orthorhombic YGeNO2 (space group Imma, No. 74) by BLYP → hole mass (harmonic mean over directions) 0.740 m_e
tetragonal Zn3BN3 (space group P4/mmm, No. 123) by GGA-PBEsol → formation energy 0.0 eV per atom
rhombohedral Cr3MoRu2 (space group R-3m, No. 166) by WC (remark: doubtful: it includes the strain energy of another functional's geometry) → formation energy 0.2 eV per atom
tetragonal AgAlSnS4 (space group I-4, No. 82) by BEEF-vdW → hole mass (harmonic mean over directions) 1.913 m_e
orthorhombic YScAg2S4 (space group Cmm2, No. 35) by r2SCAN+rVV10 → mean electron effective mass 1.08 electron masses
tetragonal YAgF4 (space group P4/mmm, No. 123) by TASK → mean electron effective mass 0.69 electron masses
2H-NbSe2 (space group P63/mmc, No. 194), +4.5% (0001) biaxial strain, out-of-plane dimension fixed by mBEEF → density of states within about 0.2 eV of the Fermi level 1.088 states/eV per atom
Sr2NiCuAs2 (space group P-6m2), on the lattice of Sr2NiCuP2 by GGA-PBEsol → resistivity at 300 K 17 μΩ cm
tetragonal MgHgZn2Se4 (space group P-4m2, No. 115), -3% isotropic strain within the (001) plane by PET-OMat-S (machine-learned potential) → lowest optical phonon at the zone centre (negative if imaginary) 27.34 cm⁻¹
tetragonal SnTi2CGe2 (space group I-4m2, No. 119), lattice parameters set to SnSi2CGe2 values by MS-B86bl → density of states within about 0.2 eV of the Fermi level 0.403 states/eV per atom
trigonal Zn6SeS5 (space group P31m, No. 157) by GGA-PBEsol → highest zone-centre vibration of the computed cell 332.4 cm⁻¹, energy of mixing from ZnS and ZnSe in the P63mc structure 3.502 meV/atom
cubic ZrCoBi (space group F-43m, No. 216) by HSE06 hybrid DFT → theoretical band gap 1.3 eV
cubic Li9NSe3 (space group Pm-3m, No. 221) by HSE06 hybrid DFT → volume 14 Å³ per atom
orthorhombic LaCuPt2Zn2 (space group Cccm, No. 66) by r2SCAN meta-GGA → density of states within about 0.4 eV of the Fermi level 0.407 states/eV per atom, highest zone-centre vibration of the computed cell 264.8 cm⁻¹
trigonal Ga3AlN2P2 (space group P3m1, No. 156) by PET-OMat-S (machine-learned potential) → lowest optical phonon at the zone centre (negative if imaginary) 62.23 cm⁻¹
orthorhombic In4GaSb5 (space group Imm2, No. 44), -1.2% isotropic strain within the (001) plane by PET-OMAD-S (machine-learned potential) → volume 33 Å³ per atom
orthorhombic GaSeS (space group Pmna, No. 53) by TASK → mean electron effective mass 1.00 electron masses
cubic NbCo2Zn (space group Fm-3m, No. 225), -1.2% isotropic strain within the (001) plane by HSE06 hybrid DFT → theoretical band gap 0.0 eV
triclinic Ba4SnGe3O12 (space group P1, No. 1) by HSE06 hybrid DFT → mean electron effective mass 0.52 electron masses
tetragonal KNaCdS2 (space group I-4m2, No. 119) by WC → mean electron effective mass 0.23 electron masses
orthorhombic VPd3 (space group Fmmm, No. 69) by mBEEF → density of states within about 0.4 eV of the Fermi level 0.938 states/eV per atom, spin polarisation near the Fermi level 35.45 %, largest spin moment on one atom 1.840 μB
tetragonal CsLiCdTe2 (space group I-4m2, No. 119) by r2SCAN meta-GGA → volume 35 Å³ per atom
Rb2Sc2F4Br3Cl (space group I4mm), -1.5% biaxial strain in the (001) plane by DFT-LDA → energy relative to the unstrained cell 5.004 meV/atom, mean in-plane stress, positive in tension -2.381 GPa
AlInGa2S4Se2 (space group P1), +0.8% uniaxial strain along [010] by r2SCAN meta-GGA → energy relative to the unstrained cell 0.220 meV/atom, uniaxial stress, positive in tension 0.371 GPa